{"formula": "Ag6SnSO8", "sg": "I4_1/amd", "case": "under biaxial strain of -1% in the (110) plane", "xc": "MACE-MPA-0 (machine-learned potential)", "energy relative to the unstrained cell [meV/atom]": 0.756, "mean in-plane stress, positive in tension [GPa]": -0.794}
{"formula": "HfZrTa2NbC5", "sg": "Imm2", "case": "under biaxial strain of +3% in the (001) plane", "xc": "PET-OMAD-S (machine-learned potential)", "energy relative to the unstrained cell [meV/atom]": 31.97, "mean in-plane stress, positive in tension [GPa]": 14.50}
{"formula": "Bi3SbSe2Te4", "sg": "Pm", "case": "under biaxial strain of +1% in the (010) plane", "xc": "r²SCAN+D3(BJ)", "energy relative to the unstrained cell [meV/atom]": 1.182, "mean in-plane stress, positive in tension [GPa]": 0.584}
{"formula": "In2Si2O7", "sg": "C2/m", "case": "+0.8% uniaxial strain along [001]", "xc": "r²SCAN", "energy relative to the unstrained cell [meV/atom]": 0.319, "uniaxial stress, positive in tension [GPa]": 1.230}
{"formula": "Cr8Co", "sg": "I4/mmm", "case": "under uniaxial strain of -2.4% in the [100] direction", "xc": "SevenNet-l3i5 (machine-learned potential)", "energy relative to the unstrained cell [meV/atom]": 2.884, "uniaxial stress, positive in tension [GPa]": -3.424}
{"formula": "scheelite-type barium tungstate", "sg": "I4_1/a", "case": "under +6.75% shear between [001] and [110]", "xc": "PET-MAD-S 1.6 (machine-learned potential)", "energy relative to the unstrained cell [meV/atom]": 6.325, "shear stress [GPa]": 1.774}
{"formula": "U3RuRh2Sn3", "sg": "P-6", "case": "(0001) biaxial strain, ε∥ = +1.5%, ε⊥ = 0", "xc": "MACE-MPA-0 (machine-learned potential)", "energy relative to the unstrained cell [meV/atom]": 7.843, "mean in-plane stress, positive in tension [GPa]": 3.849}
{"formula": "In3GaAs2Sb2", "sg": "Amm2", "case": "(010) biaxial strain, ε∥ = +2%, ε⊥ = 0", "xc": "PET-OMat-S (machine-learned potential)", "energy relative to the unstrained cell [meV/atom]": 7.738, "mean in-plane stress, positive in tension [GPa]": 1.872}
{"formula": "Pt7Ni4", "sg": "P-1", "case": "-1% biaxial strain in the (010) plane", "xc": "PET-OMat-S (machine-learned potential)", "energy relative to the unstrained cell [meV/atom]": 2.713, "mean in-plane stress, positive in tension [GPa]": -3.072}
{"formula": "NiPt3Si8", "sg": "Pm-3m", "case": "(110) biaxial strain, ε∥ = +2.4%, ε⊥ = 0", "xc": "AM05", "remark": "doubtful", "energy relative to the unstrained cell [meV/atom]": 17.15}
{"formula": "TiCo2As2", "sg": "P-3m1", "case": "under uniaxial strain of +0.5% in the [1-100] direction", "xc": "MACE-MPA-0 (machine-learned potential)", "energy relative to the unstrained cell [meV/atom]": 0.119, "uniaxial stress, positive in tension [GPa]": 0.508}
{"formula": "Ca2Au4Zn3Ga", "sg": "P-4m2", "case": "-4.5% uniaxial strain along [110], other dimensions held", "xc": "r²SCAN", "energy relative to the unstrained cell [meV/atom]": 14.54, "uniaxial stress, positive in tension [GPa]": -5.307}
{"formula": "B6As", "sg": "R-3m", "case": "+2.25% shear strain between [0001] and [11-20]", "xc": "DFT-LDA", "energy relative to the unstrained cell [meV/atom]": 2.567, "shear stress [GPa]": 4.087}
{"formula": "Ta8NiC4S8", "sg": "R-3m", "case": "under biaxial strain of +1% in the (0001) plane", "xc": "PET-OMat-S (machine-learned potential)", "energy relative to the unstrained cell [meV/atom]": 2.827, "mean in-plane stress, positive in tension [GPa]": 2.904}
{"formula": "Zn3CdHgSeTe4", "sg": "Pm", "case": "under uniaxial strain of -3% in the [010] direction", "xc": "r²SCAN", "energy relative to the unstrained cell [meV/atom]": 4.515, "uniaxial stress, positive in tension [GPa]": -1.590}
{"formula": "TaV2MoO6", "sg": "R3", "case": "+1.6% biaxial strain in the (0001) plane", "xc": "GGA-PBEsol", "remark": "doubtful", "energy relative to the unstrained cell [meV/atom]": 4.416, "mean in-plane stress, positive in tension [GPa]": 4.040}
{"formula": "La2Y3PdPt", "sg": "P-1", "case": "under biaxial strain of +0.75% in the (001) plane", "xc": "PET-OMat-S (machine-learned potential)", "energy relative to the unstrained cell [meV/atom]": 0.771, "mean in-plane stress, positive in tension [GPa]": 0.570}
{"formula": "orthorhombic KCNS", "case": "under uniaxial strain of +3% in the [100] direction", "xc": "GGA-PBEsol", "energy relative to the unstrained cell [meV/atom]": 1.015, "uniaxial stress, positive in tension [GPa]": 0.586}
{"formula": "CsKTeSe", "sg": "P3m1", "case": "+2.4% uniaxial strain along [11-20], other dimensions held", "xc": "DFT-LDA", "energy relative to the unstrained cell [meV/atom]": 1.929, "uniaxial stress, positive in tension [GPa]": 0.665}
{"formula": "LaFeSi", "sg": "P4/nmm", "case": "under biaxial strain of -1.5% in the (100) plane", "xc": "SevenNet-0 (machine-learned potential)", "energy relative to the unstrained cell [meV/atom]": 3.590, "mean in-plane stress, positive in tension [GPa]": -1.940}
{"formula": "LiNbO3-type TiMnO3", "case": "under biaxial strain of -0.8% in the (0001) plane", "xc": "rigid-ion Morse (force field)", "energy relative to the unstrained cell [meV/atom]": 1.643, "mean in-plane stress, positive in tension [GPa]": -3.038}
{"formula": "Co2Ge", "sg": "Pnma", "case": "-1.6% uniaxial strain along [010]", "xc": "PET-OMat-S (machine-learned potential)", "energy relative to the unstrained cell [meV/atom]": 2.114, "uniaxial stress, positive in tension [GPa]": -3.662}
{"formula": "Ni5Sn", "sg": "Cmmm", "case": "+3% biaxial strain in the (001) plane", "xc": "r²SCAN", "energy relative to the unstrained cell [meV/atom]": 10.79, "mean in-plane stress, positive in tension [GPa]": 4.647}
{"formula": "Zr4NO", "sg": "I4_1md", "case": "under uniaxial strain of -1% in the [001] direction", "xc": "GGA-PBEsol", "energy relative to the unstrained cell [meV/atom]": 1.562, "uniaxial stress, positive in tension [GPa]": -3.096}
{"formula": "TiSiC2", "sg": "P6_3mc", "case": "under +1.2% shear between [0001] and [11-20]", "xc": "MACE-MPA-0 (machine-learned potential)", "energy relative to the unstrained cell [meV/atom]": 0.332, "shear stress [GPa]": 0.761}
{"formula": "TiWO5", "sg": "Amm2", "case": "under biaxial strain of -2% in the (010) plane", "xc": "r²SCAN", "remark": "doubtful", "energy relative to the unstrained cell [meV/atom]": 17.24}
{"formula": "As4S3Te3", "case": "freestanding sheet, under an in-plane biaxial strain of -1.5%", "xc": "MACE-MPA-0 (machine-learned potential)", "energy relative to the unstrained cell [meV/atom]": 1.721, "mean in-plane stress, positive in tension [N/m]": -0.694}
{"formula": "TiWMoCo", "sg": "Imm2", "case": "under uniaxial strain of -0.5% in the [010] direction", "xc": "HSE", "remark": "doubtful", "energy relative to the unstrained cell [meV/atom]": 0.336, "uniaxial stress, positive in tension [GPa]": -1.298}
{"formula": "CuInSe2", "sg": "R-3m", "case": "+3% biaxial strain in the (0001) plane, other dimensions held", "xc": "MACE-MPA-0 (machine-learned potential)", "energy relative to the unstrained cell [meV/atom]": 16.65, "mean in-plane stress, positive in tension [GPa]": 3.993}
{"formula": "Sb4S3Se3", "case": "freestanding sheet, under an in-plane biaxial strain of +1%", "xc": "PET-MAD-S 1.6+D3(BJ) (machine-learned potential)", "energy relative to the unstrained cell [meV/atom]": 0.892, "mean in-plane stress, positive in tension [N/m]": 0.387}
{"formula": "K2MnCl4Br2", "sg": "I4/mmm", "case": "under uniaxial strain of +2.4% in the [001] direction", "xc": "MACE-MPA-0 (machine-learned potential)", "energy relative to the unstrained cell [meV/atom]": 0.644, "uniaxial stress, positive in tension [GPa]": 0.310}
{"formula": "SrPbGeSe4", "sg": "Ama2", "case": "under +1.2% shear between [100] and [010]", "xc": "DFT-LDA", "energy relative to the unstrained cell [meV/atom]": 0.189, "shear stress [GPa]": 0.191}